AgEuCaSi3 (space group Fmmm, No. 69) (partner: Al(001), face: (0 0 1)) was studied in DFT-r2SCAN, where its r2SCAN work of adhesion to Al(001) equals 1.45 J/m2 and its wetting ratio Wad/2γ with Al(001) (r²SCAN) equals 0.674.